Calculated properties

Crystal  Symmetry  Functional  Result
cubic La4O19Re6  I23  r2SCAN meta-GGA  La 5d orbital occupancy per atom 1.0; band center ε_5d − EF of occupied La states -5.38 eV; La 4f orbital occupancy per atom 0.2; band center ε_4f − EF of occupied La states -4.15 eV; Re 5d orbital occupancy per atom 4.5; band center ε_5d − EF of occupied Re states -5.15 eV
triclinic C20H20I2N8  P-1  r²SCAN+rVV10  C 2p orbital occupancy per atom 2.7; occupied C 2p band center relative to the valence band maximum -5.20 eV; H 1s orbital occupancy per atom 0.6; occupied H 1s band center relative to the valence band maximum -5.92 eV; N 2p orbital occupancy per atom 3.7; occupied N 2p band center relative to the valence band maximum -4.48 eV
orthorhombic Cu3Sc4Te8  Imm2  r²SCAN+rVV10  Cu 3d orbital occupancy per atom 9.8; band center ε_3d − EF of occupied Cu states -2.36 eV; Sc 3d orbital occupancy per atom 1.7; band center ε_3d − EF of occupied Sc states -2.12 eV; Te 5s orbital occupancy per atom 1.8; band center ε_5s − EF of occupied Te states -10.94 eV
orthorhombic TiZn  Pmma  r2SCAN meta-GGA  Ti 3d orbital occupancy per atom 3.2; band center ε_3d − EF of occupied Ti states -1.53 eV; Zn 3d orbital occupancy per atom 9.9; band center ε_3d − EF of occupied Zn states -7.36 eV
triclinic C14H11CdClN4S  P-1  r²SCAN+rVV10  H 1s orbital occupancy per atom 0.7; occupied H 1s band center relative to the valence band maximum -6.19 eV; S 3p orbital occupancy per atom 4.4; occupied S 3p band center relative to the valence band maximum -2.57 eV; Cl 3p orbital occupancy per atom 5.7; occupied Cl 3p band center relative to the valence band maximum -2.15 eV
trigonal Ba3O9YZr2  P-3m1  r2SCAN meta-GGA  Ba 5p orbital occupancy per atom 5.9; band center ε_5p − EF of occupied Ba states -10.78 eV; Y 4d orbital occupancy per atom 1.3; band center ε_4d − EF of occupied Y states -2.07 eV; Zr 4d orbital occupancy per atom 1.8; band center ε_4d − EF of occupied Zr states -2.53 eV
D03 Mg3Pr  -  r2SCAN meta-GGA  Pr 5d orbital occupancy per atom 3.5; band center ε_5d − EF of occupied Pr states -1.45 eV
trigonal CdNpO6Rh  P-31c  r2SCAN meta-GGA  Np 5f orbital occupancy per atom 3.6; occupied Np 5f band center relative to the valence band maximum -1.96 eV; O 2p orbital occupancy per atom 4.7; occupied O 2p band center relative to the valence band maximum -3.45 eV
rhombohedral Cr2MnTe6V  R3  r²SCAN+rVV10  Mn 3d orbital occupancy per atom 5.4; band center ε_3d − EF of occupied Mn states -3.66 eV; Cr 3d orbital occupancy per atom 4.9; band center ε_3d − EF of occupied Cr states -2.32 eV; V 3d orbital occupancy per atom 3.8; band center ε_3d − EF of occupied V states -1.46 eV
Mn7Ti(PO4)12  P1  r²SCAN+U  Mn 3d orbital occupancy per atom 4.7; band center ε_3d − EF of occupied Mn states -4.22 eV; Ti 3d orbital occupancy per atom 1.9; band center ε_3d − EF of occupied Ti states -3.99 eV; P 3p orbital occupancy per atom 1.0; band center ε_3p − EF of occupied P states -5.14 eV
Sr2AlSbS5  Cmc21  r2SCAN meta-GGA  Al 3p orbital occupancy per atom 1.6; Sb 5s orbital occupancy per atom 1.9; occupied Sb 5s band center relative to the valence band maximum -7.89 eV; Sb 5p orbital occupancy per atom 2.3; S 3p orbital occupancy per atom 5.0; occupied S 3p band center relative to the valence band maximum -2.45 eV
hexagonal AsHf2N  P6_3/mmc  r2SCAN meta-GGA  N 2p orbital occupancy per atom 4.1; band center ε_2p − EF of occupied N states -5.74 eV
ZnSnO3  R-3c  r2SCAN meta-GGA  O 2p orbital occupancy per atom 5.2; occupied O 2p band center relative to the valence band maximum -2.28 eV
La2Rh4GaSn3  P-4m2  r2SCAN meta-GGA  Sn 5p orbital occupancy per atom 2.6; band center ε_5p − EF of occupied Sn states -3.05 eV
MgFeRuP2  I-4m2  r2SCAN meta-GGA  Fe 3d orbital occupancy per atom 7.1; band center ε_3d − EF of occupied Fe states -2.09 eV; Ru 4d orbital occupancy per atom 7.6; band center ε_4d − EF of occupied Ru states -3.49 eV; P 3p orbital occupancy per atom 3.7; band center ε_3p − EF of occupied P states -5.50 eV
monoclinic Cr2GaV6  C2/m  r2SCAN meta-GGA  V 3d orbital occupancy per atom 3.9; band center ε_3d − EF of occupied V states -1.55 eV; Cr 3d orbital occupancy per atom 5.2; band center ε_3d − EF of occupied Cr states -1.82 eV; Ga 4s orbital occupancy per atom 1.2; band center ε_4s − EF of occupied Ga states -7.30 eV